Simulation summary

According to r2SCAN, Be on Ga's site next to a vacancy of As in zinc-blende GaAs (space group F-43m) (charge +2, atom: As with 1 Be at 2.21 Å and 3 Ga at 2.45 to 2.47 Å, 2.2 Å from the defect) has a ground-state q_Bader(As) of -1.02 e and a Bader charge difference Δq of As (defective minus pristine crystal) of -0.35 e.